Computed values

orthorhombic TaRh<sub>6</sub>Ga<sub>5</sub> [Cmmm] by r2SCAN meta-GGA → 4p orbital population per Ga atom (occupied states) 2.1, gallium 4p band centre (filled states only, Fermi level at zero) -4.68 eV
LaAs3S6 [P21/m] by r2SCAN+rVV10 → calculated density 3.96 g/cm³
monoclinic NiCm<sub>2</sub>SnO<sub>6</sub> [P2<sub>1</sub>/c] by r2SCAN+U → hull distance 24 meV per atom, calculated density 10.18 g/cm³, total magnetic moment 0.00 μB per formula unit, spin-orbit-corrected formation energy per atom -2.642 eV/atom
tetragonal SrPdGa<sub>3</sub> [I4mm] by r2SCAN meta-GGA → Im ε<sub>inter</sub> at ħω = 3 eV 5.4, Im ε<sub>inter</sub> at ħω = 5 eV 5.0
monoclinic LaCuZn<sub>11</sub> [C2/m] by r2SCAN meta-GGA → Im ε<sub>inter</sub> at ħω = 0.5 eV 90, Im ε<sub>inter</sub> at ħω = 0.75 eV 62, Im ε<sub>inter</sub> at ħω = 1 eV 42, Im ε<sub>inter</sub> at ħω = 1.25 eV 33, Im ε<sub>inter</sub> at ħω = 1.5 eV 35, Im ε<sub>inter</sub> at ħω = 2 eV 34
tetragonal Sc<sub>2</sub>Mg<sub>2</sub>Hf [I4/mmm] by r2SCAN meta-GGA → elastic constant C<sub>11</sub> 120 GPa, elastic constant C<sub>12</sub> 10.2 GPa, elastic constant C<sub>13</sub> 44.5 GPa, elastic constant C<sub>33</sub> 79.1 GPa, elastic constant C<sub>44</sub> 66.1 GPa, elastic constant C<sub>66</sub> 17.7 GPa
NaCl-type mercury telluride by r2SCAN+rVV10 → average atomic basin volume of mercury from Bader analysis 24.3 Å3, average atomic basin volume of tellurium from Bader analysis 30.9 Å3
tetragonal CsNa<sub>2</sub>TaO<sub>4</sub> [I-42m] by r2SCAN meta-GGA → m<sub>h</sub>* (ab plane) 2.3 m_e, effective mass of holes in the c direction 4.7 m_e
monoclinic LiUI<sub>4</sub> [C2/m] by r2SCAN+rVV10 shifted to the HSE06 gap → n at 589 nm along the indicatrix axis 39° from the crystallographic c axis 2.16, refractive index for 589 nm light polarised at an angle of 29° to the a-axis 2.21, index of refraction for b-polarized light (589 nm) 2.50
Rh4Pt4Sb [I4/mmm] by r2SCAN meta-GGA → ρλ along the worst axis 7.28 ×10⁻¹⁶ Ω m²
beta-manganese pyrovanadate [C2/m] by r2SCAN+U → effective hole mass along a direction tilted 9° from the c axis 1.3 m_e, hole effective mass along [010] 1.7 m_e, m<sub>h</sub> at 9° to the (100) plane normal 2.8 m_e
Cs2SrTiCl6 [Fm-3m] by r2SCAN+U+rVV10 → conduction-band effective mass 2.80 m_e
cubic NdBe<sub>13</sub> [Fm-3c] by r2SCAN meta-GGA → unscreened Drude ħω_p 4.15 eV, lowest plasmon energy ħω_pl 16.89 eV, solar-weighted absorptance of an optically thick sample 46 %, light transmittance τ<sub>v</sub> of a 10 nm layer 30 %, average interband ε₂ between 800 and 2500 nm 20
tetragonal TaNbPd [I4mm] by r2SCAN meta-GGA → hyperbolic bandwidth 0.00 eV, average interband ε₂ between 800 and 2500 nm 43
C17H12Cl2N2O2S2 [P-1] by r2SCAN+rVV10 → average atomic basin volume of carbon from Bader analysis 9.9 Å3, average atomic basin volume of hydrogen from Bader analysis 6.0 Å3, average atomic basin volume of oxygen from Bader analysis 15.3 Å3, average atomic basin volume of nitrogen from Bader analysis 13.9 Å3, average atomic basin volume of sulfur from Bader analysis 26.5 Å3, average atomic basin volume of chlorine from Bader analysis 29.1 Å3
tetragonal K<sub>3</sub>PtH<sub>5</sub> [P4/mbm] by r2SCAN meta-GGA → 3p orbital population per K atom (occupied states) 6.0, occupied K 3p band centre relative to the VBM -12.97 eV, 5d orbital population per Pt atom (occupied states) 9.1, occupied Pt 5d band centre relative to the VBM -1.36 eV, 1s orbital population per H atom (occupied states) 1.4, occupied H 1s band centre relative to the VBM -1.98 eV
monoclinic CaAu<sub>2</sub>Al<sub>3</sub> [C2/m] by r2SCAN meta-GGA → unscreened Drude ħω_p 4.59 eV, lowest bare plasma energy over all polarisations 3.53 eV, lowest plasmon energy ħω_pl 13.59 eV, LSPR quality factor −ε′/ε″ (λ = 633 nm) 0.59, solar-weighted absorptance of an optically thick sample 33 %, light transmittance τ<sub>v</sub> of a 10 nm layer 30 %
triclinic NaLi<sub>2</sub>ICl<sub>6</sub> [P1] by HSE06 hybrid DFT → theoretical electronic band gap 3.14 eV
Li6MnS4 [P42/nmc] by r2SCAN meta-GGA → conduction-band effective mass 1.00 m_e
monoclinic HgVTeO<sub>6</sub> [C2/c] by r2SCAN meta-GGA → electron density-of-states effective mass 5.1 m_e, CB effective density of states at room temperature 2.9e+20 per cm³, CB1–CB2 separation within the CBM spin channel 0.00 eV, effective mass of holes 14 m_e, density of states effective mass of holes 17 m_e, effective valence band density of states (300 K) 1.8e+21 per cm³
hexagonal LaMgIr [P-62m] by r2SCAN meta-GGA → average Bader charge of La 1.33 e, average Bader charge of Mg 1.42 e, average Bader charge of Ir -2.76 e
C6H5Cl2NO [P21/c] by r2SCAN+rVV10 shifted to the HSE06 gap → RI at 589 nm (along c) 1.74, index of refraction for b-polarized light (589 nm) 1.87, index of refraction for 589 nm light polarized perpendicular to the bc-plane 1.99
tetragonal MnRh<sub>2</sub>Ga<sub>3</sub> [P4/mmm] by r2SCAN meta-GGA → volume-normalized absorption cross section of a small nanosphere in water (400–700 nm) 16 μm²/μm³, volume-normalized absorption cross section of a small nanosphere in water (700–1350 nm) 5.4 μm²/μm³
CoSbS [Pca21] by r2SCAN meta-GGA → conduction-band effective mass 1.90 m_e